We ran r²SCAN on Y2NiIrGa4 (Amm2) and found that its mean Bader effective charge Q_B of Y is 1.68 e, its mean Bader effective charge Q_B of Ni is -0.86 e, its mean Bader effective charge Q_B of Ir is -1.73 e and its mean Bader effective charge Q_B of Ga is -0.19 e.
When Ca4Ag3Al (Pmm2) is calculated with r²SCAN, the mean Bader effective charge Q_B of Ca is 1.33 e, the mean Bader effective charge Q_B of Ag is -1.47 e and the mean Bader effective charge Q_B of Al is -0.92 e.
We ran r²SCAN on CaRhZn4 (Pmma) and found that its mean Bader effective charge Q_B of Ca is 1.35 e, its mean Bader effective charge Q_B of Rh is -1.04 e and its mean Bader effective charge Q_B of Zn is -0.08 e.
We ran r²SCAN on Ti2IrGa3 (P6_3/mmc) and found that its mean Bader effective charge Q_B of Ti is 1.29 e, its mean Bader effective charge Q_B of Ir is -1.89 e and its mean Bader effective charge Q_B of Ga is -0.23 e.